{"compound": "monoclinic HfO2", "space_group": "P2_1/c", "system": "complex formed by fluorine on the oxygen site and tin on the hafnium site, net charge +1, at the O lattice position having 3 Hf atoms 2.04 to 2.14 Å away", "method": "r2SCAN", "remark": "such values missed their lab check", "initial-state ΔEB(O 1s) w.r.t. perfect crystal (one atom at r = 3.2 Å from defect center, higher-valued of 2 site types at this r) [eV]": 0.48, "initial-state O 1s BE shift vs. the perfect crystal (avg. of 2 atoms, 3.6 Å from defect center) [eV]": 0.23, "initial-state O 1s core-level binding energy shift relative to the pristine crystal for an atom 3.7 Å from the defect center [eV]": 0.21, "initial-state O 1s core-level binding energy shift relative to the pristine crystal for an atom 3.8 Å from the defect center [eV]": 0.24, "initial-state O 1s core-level binding energy shift relative to the pristine crystal for an atom 4.1 Å from the defect center [eV]": 0.37, "initial-state O 1s core-level binding energy shift relative to the pristine crystal for an atom 4.8 Å from the defect center [eV]": 0.39}
{"compound": "low quartz (SiO2)", "system": "complex formed by nitrogen on the oxygen site and interstitial fluorine, defect charge of 0", "method": "r2SCAN", "remark": "such values missed their lab check", "initial-state O 1s core-level binding energy shift relative to the pristine crystal for an atom 2.6 Å from the defect center [eV]": 0.07, "initial-state O 1s BE shift vs. the perfect crystal (avg. of 2 atoms, 2.7 Å from defect center) [eV]": 0.03, "mean initial-state O 1s binding energy shift from the pristine crystal for 2 atoms at 3.1 Å from the defect centre, 3rd highest in value of 3 inequivalent sets there [eV]": -0.09, "O 1s BE shift vs. defect-free bulk in the initial-state approximation (single atom 3.1 Å from the defect centre, 2nd highest in value of 3 environments at this distance) [eV]": -0.04, "initial-state O 1s BE shift vs. pristine bulk (one atom at 3.1 Å from the defect center, highest-valued of 3 distinct environments there) [eV]": 0.03, "O 1s EB(defective) − EB(pristine), initial state only, single atom, 3rd highest value of 3 kinds of site at 3.2 Å from the defect centre [eV]": -0.07}